Substitutional Rh on the In site (RhIn) in Al3 In1 P4 [P$\bar{4}$3m, No. 215] (alloy with an ordered atomic arrangement) was studied in G0W0@r²SCAN + r²SCAN relaxation energies (remark: less sure for a partly filled d or f shell; the host's gap may be too narrow; not converged with the cell's size; not checked against measurements), where its trap level E$_t$ − E$_v$ (2+/+) equals 0.33 eV. A Ti–vacancy defect pair (TiGa–VO) in beta-gallium(III) oxide [C2/m, No. 12] (with the Ga site 6-coordinated by O (⟨d⟩ = 2.00 Å) and the O site 3-coordinated by Ga (⟨d⟩ = 1.87 Å), net spin moment 1 μ_B at q = +2, 0 μ_B at q = +1, q = +2 metastable) was studied in DFT-r2SCAN (remark: one charge is never the lowest (negative U); the pair isn't bound at some charges; this method missed its lab check), where its trap level E$_t$ − E$_v$ (2+/+) equals 0.79 eV and its trap depth E$_c$ − E$_t$ (2+/+) equals 2.23 eV. Al on Si's site next to B on Si's site in 4H-SiC [P63mc] (in its lowest form at each charge) was studied in DD-r²SCAN (remark: not checked against measurements), where its trap level E$_t$ − E$_v$ (0/−) equals 0.50 eV, its pressure coefficient of the energy separation from the VBM up to the (0/-1) level equals 3 meV/GPa and its pressure coefficient of the depth of the (0/-1) charge transition level below the conduction band edge equals 0 meV/GPa. A Sc–vacancy defect pair (ScHf–VO) in monoclinic hafnia [P2$_1$/c, No. 14] (energetically preferred configuration in each charge state) was studied in DFT-HSE06 (remark: its two charges lie on unlike sites or axes; not checked against measurements), where its trap level E$_t$ − E$_v$ (0/−) equals 4.53 eV, its pressure coefficient of the energy separation from the VBM up to the (0/-1) level equals 5 meV/GPa and its pressure coefficient of the depth of the (0/-1) charge transition level below the conduction band edge equals -5 meV/GPa.